Mg3MnO4 (Pmmm); r²SCAN+U shifted to the HSE06 gap; onset of direct absorption at 1 per μm: 4.88 eV; calculated onset above band gap: 0.99 eV; onset of direct absorption at 10 per μm: 5.63 eV; direct absorption at 589 nm: 0.00 per μm; efficiency of an ideal solar cell 0.5 μm thick by direct absorption: 0.0 %
Ca3Ru2Ge7 (Cmmm); r2SCAN; formation energy: -0.4 eV/atom